First-principles data

formula, space group, functional, result
MoLiF4, "I4_1md, tetragonal", r2SCAN+U, largest altermagnetic splitting 0.08 eV; mean altermagnetic splitting 0.016 eV; lead of the best altermagnetic order over the best other 0.5 meV per magnetic atom
LiV2F5, I41/amd, r2SCAN+U, largest altermagnetic splitting 0.15 eV; mean altermagnetic splitting 0.028 eV; lead of the best altermagnetic order over the best other 0.0 meV per magnetic atom
thallium manganese chloride (TlMnCl3), "Pnma, orthorhombic", r2SCAN+U+rVV10, largest altermagnetic splitting 0.13 eV; mean altermagnetic splitting 0.012 eV; lead of the best altermagnetic order over the best other 5.4 meV per magnetic atom
MnAgCl3, "R32, rhombohedral", r2SCAN+rVV10, largest altermagnetic splitting 0.13 eV; lead of the best altermagnetic order over the best other 3.0 meV per magnetic atom
RePbO3, "Imma, orthorhombic", DFT (r2SCAN), largest altermagnetic splitting 0.27 eV; mean altermagnetic splitting 0.053 eV; lead of the best altermagnetic order over the best other 124.6 meV per magnetic atom
MnNa2Cl4, "Pbam, orthorhombic", r2SCAN+U, largest altermagnetic splitting 0.03 eV; lead of the best altermagnetic order over the best other 0.0 meV per magnetic atom
Cr2O(PO4), C2/c, r2SCAN+U, largest altermagnetic splitting 0.14 eV; mean altermagnetic splitting 0.049 eV; lead of the best altermagnetic order over the best other 0.5 meV per magnetic atom
TcKO2F, "I4_1/amd, tetragonal", r2SCAN+rVV10, largest altermagnetic splitting 0.36 eV; mean altermagnetic splitting 0.064 eV; lead of the best altermagnetic order over the best other 80.5 meV per magnetic atom